According to r2SCAN+rVV10, a rutile VO$_2$(1 0 0) slab (4.5 Å film) has a DOS within ~0.2 eV of E$_F$ of 0.334 states/eV per atom and a spin polarisation of the electronic states near the Fermi level of 100 %.
At the DFT (PBE) level, the point defect Se$_\text{P}$ in InAlPAs (space group No. 25) (1 in 8) (remark: doubtful: it includes the strain energy of another functional's geometry) shows a substitution energy of 0.56 eV.
At the DFT (r2SCAN) level, a zinc-blende AlP(1 1 0) slab (space group No. 216) (7.7 Å film) shows an electron affinity of 4.22 eV.
According to MACE-MPA-0+D3(BJ) (machine-learned potential), BiSbI$_6$ (space group No. 146) has a volume per atom of 40.8 Å³/atom.
At the DFT (PBEsol) level, a nanosheet of InS shows an ionization potential (IP) of 6.41 eV.
According to PBE+D3(BJ), the point defect v$_\text{Se}^{0}$ (site 2 of 2) in a sheet of Ga$_6$Se$_3$Te$_2$S (36-atom cell, from the pure elements) (remark: doubtful: it includes the strain energy of another functional's geometry) has an E$_{form}$ of 2.80 eV.
According to DFT (PBEsol), the point defect C$_\text{i}^{0}$ in Co (space group No. 225) (27-atom cell, from the pure elements) has an E$_{form}$ of 0.41 eV.
According to PBE+D3(BJ), the point defect S$_\text{i}^{0}$ in cubic CdS (space group No. 216) (32-atom cell, S-rich) (remark: doubtful: it includes the strain energy of another functional's geometry) has an E$_{form}$ of 1.62 eV.
At the DFT (PBE) level, a Ni$_2$InSb(1 0 0) slab (space group No. 31) (5.7 Å film) (remark: doubtful: it includes the strain energy of another functional's geometry) shows an E$_{surf}$ of 0.96 J/m2.
According to DFT (LDA), ScGe2SbTe5 (space group P3m1) has a computed widest band gap in the vicinity of the Fermi level of 0.389 eV and a computed highest occupied to lowest unoccupied eigenvalue gap of 0.389 eV.
At the DFT (PBEsol) level, In substituting for Cd in Li2CdPb (space group Fm-3m) (1 in 8) shows a lattice constant a of 6.738 Å, a mean dopant–neighbour distance over the 8 closest atoms of 2.936 Å and a change in average atomic volume of 0.614 %.
According to DFT (PBEsol), a TiNbCN(1 1 0) slab (space group No. 123) (4.3 Å film) has a computed energy gap of 0.00 eV.
According to DFT (PBE), the point defect I$_\text{As}^{0}$ (site 2 of 2) in Sn$_6$As$_3$I$_2$Cl (space group No. 12) (36-atom cell, from the pure elements) has an E$_{form}$ of 0.45 eV.
At the PBE+D3(BJ) level, the point defect Bi$_\text{S}$ (site 1 of 4) in TaMoS$_4$ (space group No. 164) (1 in 24) shows a substitution energy of 1.82 eV.
According to DFT (PBEsol), the point defect v$_\text{In}^{0}$ (next to 8 In and 2 Ni) in KNi$_2$In$_9$ (space group No. 191) (24-atom cell) has an avg. 1NN radial relaxation around the defect (+ outward, − inward) of -0.061 Å and a displacement d$_{max}$ of the most displaced host atom of 0.219 Å.
According to DFT (r2SCAN), a ZrVWC$_2$(11$\bar{2}$0) slab (space group No. 160) (6.2 Å film) (remark: doubtful: it includes the strain energy of another functional's geometry) has an E$_{surf}$ of 2.96 J/m2.
According to DFT (r2SCAN), Pd$_2$Se$_3$S (space group No. 7) (remark: doubtful: it includes the strain energy of another functional's geometry) has a formation energy per atom of -0.31 eV/atom.
According to MACE-MPA-0+D3(BJ) (machine-learned potential), SnGeSi$_2$O$_8$ (space group No. 1) has a Γ-point frequency of the computational cell's topmost phonon branch of 1114 cm-1.
According to DFT (PBE), the (010) surface of Bi3SbS3Te3 (space group Cm) (6.3 Å film) (remark: doubtful: it includes the strain energy of another functional's geometry) has an E$_{surf}$ of 0.35 J/m2.
According to PBE+D3(BJ), Mg$_2$CdCl$_6$ (space group No. 162) has an incompressibility of 21 GPa.
At the DFT (PBEsol) level, the (100) surface of Fe2PtPd (space group I4/mmm) (7.6 Å film) shows a magnetic moment per atom of 1.70 μB per atom.
According to DFT (r2SCAN), In$_4$B$_2$P$_3$As$_3$ (space group No. 8) has a formation energy per atom of -0.13 eV/atom.
According to DFT (LDA), a HfNb$_3$Ti$_2$C$_6$(1 0 0) slab (space group No. 12) (6.6 Å film) (remark: doubtful: it includes the strain energy of another functional's geometry) has an E$_{surf}$ of 1.98 J/m2.
According to rev-vdW-DF2, Nb$_6$AlAu (space group No. 200) (remark: doubtful: the cell and its end members may not have kept one structure) has a ΔE$_{mix}$ vs. Pm$\bar{3}$n Nb$_3$Au and Pm$\bar{3}$n Nb$_3$Al of -3.690 meV per atom.
At the HSE06@PBE level, In$_2$Al$_2$As$_2$SbP (space group No. 6) shows a computed energy gap of 0.91 eV.
At the PET-OMat-S (machine-learned potential) level, the (001) surface of Pd (space group Fm-3m) (13.8 Å film) shows an E$_{surf}$ of 1.48 J/m2. In the lab, Pd (fcc, Fm-3m) shows a mean surface energy of 2.1 J/m².
At the DFT (PBEsol) level, the point defect Pt$_\text{i}^{0}$ in 1T-PtTe$_2$ (27-atom cell, Te-rich) shows an E$_{form}$ of 2.44 eV.
At the DFT (PBE) level, TiTaCN (space group No. 160) shows a DOS within ~0.4 eV of E$_F$ of 0.339 states/eV per atom.
According to r2SCAN+rVV10, the (0001) surface of Pr (space group P63/mmc) (8.3 Å film) has a magnetic moment per atom of 3.45 μB per atom.
According to DFT (LDA), the point defect Si$_\text{Sb}$ in In$_3$P$_2$Sb (space group No. 156) (1 in 4) (remark: doubtful: the moment doesn't fit the electron count, so bands are partly filled on this k-mesh) has a total spin moment m$_s$ of the cell of 0.640 μB and a highest spin magnetic moment among all atomic sites of 0.134 μB.
At the LAK level, an AlBN$_2$(11$\bar{2}$0) slab (space group No. 156) (7.1 Å film) shows an electron affinity of 2.33 eV.
At the DFT (LDA) level, the point defect v$_\text{O}^{0}$ (site 4 of 6) in SnSiO$_4$ (space group No. 3) (36-atom cell, from the pure elements) (remark: doubtful: it includes the strain energy of another functional's geometry) shows an E$_{form}$ of 2.73 eV.